Calculated properties

KHBr2 (P63/mmc)
functional: PBEsol
enthalpy of formation: -1.13 eV/atom

LaAuGa2 (R-3m), neutral La-on-Au antisite, 32-atom cell
functional: r²SCAN
mean outward NN displacement Δr around the defect: 0.288 Å
largest displacement of a host atom: 0.614 Å

Hg2CdMgTe4 (P-42m), Zn replacing Cd (ZnCd), 1 in 4
functional: r²SCAN
cell length a: 6.528 Å
c-axis length: 6.485 Å
⟨d⟩ from the doped site to its 4 NNs: 2.670 Å
relative change in volume per atom: -1.306 %

Ba2BiTaO6 (R-3), neutral Ta-on-Ba antisite, 40-atom cell, from the pure elements
functional: r²SCAN
remark: doubtful
E_f: 4.91 eV

Pd2Ti3 (P4/mmm), (110)-oriented surface, 6.0 Å film
functional: PBEsol
work function Φ: 4.16 eV

D022 niobium trialuminide (I4/mmm), Mg replacing Nb (MgNb), 1 in 9
functional: r²SCAN
cell length a: 3.854 Å
c-axis length: 8.574 Å
⟨d⟩ from the doped site to its 12 NNs: 2.859 Å
relative change in volume per atom: 0.989 %

Sb2Te2Se (Cm)
functional: rev-vdW-DF2
Voigt–Reuss–Hill shear modulus: 20.94 GPa
polycrystalline Young's modulus (Hill): 52.13 GPa
highest zone-center phonon frequency of the computed cell: 175.7 1/cm
excess enthalpy over a mechanical mixture of R-3m Sb2Te3 and R-3m Sb2Se3: 8.910 meV atom⁻¹
VRH Poisson's ratio: 0.245

Zn3Cd2MgS6 (P31m), (10-10)-oriented surface, 5.9 Å film
functional: r²SCAN
electron affinity χ: 3.46 eV

calcium titanium trioxide (R-3), (10-11)-oriented surface, 17.4 Å film
functional: rigid-ion Morse (force field)
surface energy σ: 1.41 J m⁻²

CdNaRbSe2 (Cccm)
functional: PBEsol
volume per atom: 29.3 Å³ per atom

In4NPAs2 (Pmm2), Sn replacing In (SnIn) (next to 1 N), 1 in 16
functional: r²SCAN
energy of substitution: 0.65 eV

NbWIrO9 (P3), neutral O vacancy (next to 1 Nb and 1 W), 36-atom cell, from the pure elements
functional: r²SCAN+rVV10
remark: doubtful: it includes the strain energy of another functional's geometry
E_f: 0.45 eV